- dissociation of adsorbed SiH₂Br₂ into SiH₂Br* and Br* on Si-terminated Mo₅Si₃(110): r2SCAN+rVV10//rev-vdW-DF2 (remark: the same calculation in rev-vdW-DF2 missed its lab check; it probably has a faster way to split) energy barrier for the surface reaction from the adsorbed initial state 0.76 eV, transition-state energy referenced to the vapour-phase reactant -0.83 eV
- Mo(HCl)(NH)* → Mo(NH)* + HCl* on the Mo/N-terminated β-Mo₂N(001) surface: optB88-vdW//rev-vdW-DF2 (remark: the same calculation in rev-vdW-DF2 missed its lab check) energy barrier for the surface reaction from the adsorbed initial state 0.32 eV